ScZrCo2 (Fm-3m) by r²SCAN -> magnetic polarization J 0.22 T, spin polarization of the density of states at the Fermi level 50 %